Simulation summary

Compound & Case & Functional & Remark & Thermodynamic (+2/0) level measured downwards from the conduction band minimum, with the site optimized separately for each charge state [eV] \\
\hline
oxygen vacancy in amorphous InGaZnO$_{4}$ (cooling rate 270 K/ps) & sample #2, 168 atoms & HISS & a learned potential made the glass; not checked against measurements; corrected for the glass's own relaxation & 0.04 \\